Computed values

When Ge1 Mo1 Si1 (P3212, trigonal) is calculated with PBEsol, the atomic volume is 14.0 Å³/atom.
We ran TASK on C1 Si6 Sn3 (Imm2, orthorhombic) and found that its theoretical energy gap is 0.00 eV.
When Al1 Ca2 Ga1 O10 Ta2 (C2, monoclinic) is calculated with r2SCAN+D3(BJ), the CBM effective mass is 0.96 m_0.
We ran HSE06 on C1 Nb2 Sb1 (R-3m, rhombohedral) and found that its DOS within ~0.2 eV of E_F is 0.585 states/eV per atom and its mean magnitude of the group velocity on the Fermi surface is 4.954 10⁵ m/s.
We ran PBEsol on chalcopyrite AgAlSe2 (I-42d, tetragonal) and found that its wavenumber of the lowest-lying optical phonon at the Brillouin zone centre (negative if imaginary) is 24.99 cm-1.
When Al1 In1 Pd2 (Fm-3m, cubic) is calculated with LDA, the atomic volume is 15.3 Å³/atom.
We ran rev-vdW-DF2 on Co1 Ir1 Ta10 (C2/m, monoclinic) (remark: doubtful: it includes the strain energy of another functional's geometry) and found that its mixing enthalpy with respect to Cmmm Ta5Ir and Cmmm Ta5Co is 3.658 meV atom⁻¹.
We ran r²SCAN on C4 Ta1 Ti1 V2 (R3m, rhombohedral) and found that its E_f is -0.73 eV per atom.
When Al3 Hf2 Mn1 Ti1 (P6mm, hexagonal) is calculated with SCAN+rVV10 (remark: doubtful), the magnetization M is 0.30 Bohr magnetons per atom.
We ran PBEsol on InGaPSb (Pmm2) (+1.5% uniaxial strain along [100]) (remark: without LO-TO splitting) and found that its highest-frequency Γ mode without LO–TO splitting is 304 cm-1.
We ran HSE12 on Se2 Te1 Y2 (Immm, orthorhombic) and found that its theoretical min. direct gap is 2.891 eV.
We ran rVV10 on rock-salt LaO (Fm-3m, cubic) ((001)-plane biaxial strain: -1.5%) and found that its atomic volume is 17.2 Å³/atom.
When Sr2RuAlO6 (Fm-3m) (+1.5% biaxial strain in the (001) plane) is calculated with r2SCAN+SOC (remark: not the ground state), the theoretical energy gap is 0.49 eV.
We ran PBEsol on Pb4SiGe5 (Cm) (on the lattice of Sn4SiGe5) and found that its DOS within ~0.2 eV of E_F is 0.114 states/eV per atom.
We ran HSE06 on CuAuAg4 (C2/m) and found that its atomic volume is 16.8 Å³/atom.
We ran r²SCAN on Ga3 Mg2 Si1 Y6 (I4mm, tetragonal) ((001)-plane biaxial strain: -1.6%) and found that its lattice parameter along the a axis is 5.056 Å, its c is 22.26 Å, its density ρ is 4.781 g cm⁻³, its mean nearest-neighbor separation is 3.085 Å, its shortest Y–neighbor distance in the first coordination shell is 3.032 Å and its distance from yttrium to the furthest atom in its first coordination sphere is 3.575 Å.
When YPdAs (F-43m) is calculated with PET-MAD-S 1.6+D3(BJ) (machine-learned potential), the E_f is -1.26 eV per atom.
When ScCoH6 (R-3m) is calculated with SevenNet-l3i5 (machine-learned potential), the bulk modulus K is 121 GPa.
We ran PBEsol on HSE06 bands+SOC on Al2 Ga1 N4 Sc1 (Cmmm, orthorhombic) and found that its isotropically averaged electron mobility μ_e at room temperature is 234.4 cm² V⁻¹ s⁻¹, its electron mobility parallel to the applied stress at room temperature is 344.9 cm² V⁻¹ s⁻¹, its electron mobility μ_e at room temperature averaged over directions normal to the stress axis is 179.2 cm² V⁻¹ s⁻¹, its hole mobility μ_h at room temperature (averaged over directions) is 97.12 cm² V⁻¹ s⁻¹, its hole mobility along the stress direction at room temperature is 164.9 cm² V⁻¹ s⁻¹ and its mean hole mobility transverse to the applied stress at room temperature is 63.21 cm² V⁻¹ s⁻¹.
When Ag3 Cu1 Mg1 Sc1 (R3m, rhombohedral) is calculated with r2SCAN+D3(BJ)-ATM+SOC, the atomic volume is 17.7 Å³/atom.
When B1 Hf2 (R3m, rhombohedral) is calculated with r²SCAN, the wavenumber of the lowest-lying optical phonon at the Brillouin zone centre (negative if imaginary) is 43.54 cm-1.
When InGa5P5As (P3m1) is calculated with TM, the CBM effective mass is 0.19 m_0.
When MoVC2 (P63/mmc) is calculated with PBEsol+DMFT, the largest lasting magnetic moment of any d shell in the paramagnetic regime is 0.383 μ_B, the max. instantaneous d moment is 1.764 μ_B and the QP mass enhancement is 1.359.
When Fe2CoIr6 (P-31m) (+3% biaxial strain in the (0001) plane) is calculated with r²SCAN, the theoretical energy gap is 0.00 eV.